First-principles data

PET-OMat-S (machine-learned potential) predicts that a neutral Si antisite on the Cu site (SiCu) in trigonal ordered Ba0.5Ca0.5CuSi (P-3m1) (24-atom cell, from the pure elements) has a defect formation energy of -0.97 eV.
HSE06 gives a neutral missing O atom (VO) in trigonal As1 Fr1 O6 Te1 (P312) (27-atom cell, from the pure elements) (remark: doubtful: it includes the strain energy of another functional's geometry) a defect formation energy of 2.15 eV.
LDA predicts that a neutral missing Ti atom (Va_Ti) (site 6 of 7) in triclinic C2 N6 Ti7 V1 (P1) (32-atom cell, from the pure elements) (remark: doubtful: it includes the strain energy of another functional's geometry) has a defect formation energy of 6.09 eV.
HSE06 gives a neutral missing Ir atom (VIr) (site 1 of 3) in tetragonal ordered YIr2Ge1.5Si0.5 (P-4m2) (30-atom cell, from the pure elements) (remark: doubtful: it includes the strain energy of another functional's geometry) a defect formation energy of 1.95 eV.
r2SCAN predicts that a neutral Al vacancy (13-fold site) in TiCo2Al5 (I4/mmm) (32-atom cell, from the pure elements) has a defect formation energy of 3.19 eV.
r²SCAN+D3(BJ)-ATM predicts that a neutral Al antisite on the Ga site (AlGa) (site 1 of 5) in monoclinic Al1 As5 Ga5 Sb1 (Pm) (24-atom cell, from the pure elements) (remark: doubtful: it includes the strain energy of another functional's geometry) has a defect formation energy of -0.24 eV.
optPBE-vdW gives a neutral missing C atom (VC) in tetragonal C1 Ge3 Si4 (P-4m2) (64-atom cell, from the pure elements) (remark: doubtful: it includes the strain energy of another functional's geometry) a defect formation energy of 0.18 eV.
HSE06 predicts that a neutral missing Ni atom (VNi) in hexagonal Ni2 Sn3 (P63/mmc) (30-atom cell, Sn-rich) (remark: doubtful: it includes the strain energy of another functional's geometry) has a defect formation energy of 0.60 eV.
PBEsol gives a neutral Ga antisite on the Al site (GaAl) (site 2 of 4) in orthorhombic ordered Ga0.375Al0.625As (Pmm2) (64-atom cell, from the pure elements) a defect formation energy of 0.26 eV.
r2SCAN predicts that a neutral B interstitial (B_i) in orthorhombic Ge1 La2 Rh1 (Amm2) (24-atom cell, from the pure elements) has a defect formation energy of -0.06 eV.
PBEsol predicts that a neutral Ga antisite on the Rh site (GaRh) in hexagonal Ga1 Mg2 Rh1 (P63/mmc) (32-atom cell, from the pure elements) has a defect formation energy of 0.55 eV.
r2SCAN predicts that a neutral Si vacancy in CoAlSi (P21/m) (36-atom cell, from the pure elements) has a defect formation energy of 2.31 eV.
SevenNet-0 (machine-learned potential) predicts that a neutral Al antisite on the As site (AlAs) (next to 4 In) in tetragonal ordered In0.8Al0.2As0.8Sb0.2 (I-4m2) (30-atom cell, from the pure elements) has a defect formation energy of 1.33 eV.
vdW-DF2 predicts that a neutral S-on-Sn antisite in Cd2SnS2Se (P3m1) (24-atom cell, from the pure elements) (remark: doubtful: it includes the strain energy of another functional's geometry) has a defect formation energy of 1.76 eV.
PET-OMat-S (machine-learned potential) predicts that a neutral missing Ir atom (VIr) (site 3 of 3) in tetragonal Ca2 Ir4 P3 Zn1 (P-4m2) (30-atom cell, from the pure elements) has a defect formation energy of 0.09 eV.
HSE06 predicts that a neutral As antisite on the In site (AsIn) in orthorhombic ordered In0.5Al0.5P0.75As0.25 (Fmm2) (32-atom cell, from the pure elements) (remark: doubtful: it includes the strain energy of another functional's geometry) has a defect formation energy of 2.25 eV.
r2SCAN gives a neutral P antisite on the Al site (PAl) (site 4 of 5) in trigonal Al5 In1 P3 Sb3 (P3m1) (48-atom cell, from the pure elements) (remark: doubtful) a defect formation energy of 2.24 eV.
PBEsol predicts that a neutral As antisite on the Nb site (AsNb) (site 3 of 3) in monoclinic As3 Nb4 P3 Ta2 (C2) (36-atom cell, from the pure elements) has a defect formation energy of 4.50 eV.
PBEsol predicts that a neutral native Ag interstitial (Ag_i) in tetragonal ordered SrAg2In1.5Al0.5 (P-4m2) (30-atom cell, from the pure elements) has a defect formation energy of 0.96 eV.
TM gives a neutral Ag antisite on the Sb site (AgSb) (site 2 of 2) in trigonal Ag1 Sb1 Te2 (P-3m1) (36-atom cell, from the pure elements) (remark: doubtful: it includes the strain energy of another functional's geometry) a defect formation energy of -0.21 eV.
HSE06 predicts that a neutral H interstitial (H_i) in cubic Cd1 Cu4 Yb1 (F-43m) (24-atom cell, from the pure elements) (remark: doubtful: it includes the strain energy of another functional's geometry) has a defect formation energy of 0.29 eV.
r2SCAN gives a neutral missing Pt atom (VPt) in rhombohedral Ga6 Hf1 Pt1 (R-3m) (32-atom cell, from the pure elements) a defect formation energy of 2.22 eV.
PBEsol gives a neutral missing As atom (VAs) in triclinic As2 Pd8 Pt1 (P-1) (33-atom cell, from the pure elements) a defect formation energy of 2.18 eV.
PBEsol gives a neutral Zr antisite on the Mg site (ZrMg) in monoclinic Li2 Mg1 Se4 Zr1 (P2/m) (32-atom cell, from the pure elements) a defect formation energy of -0.59 eV.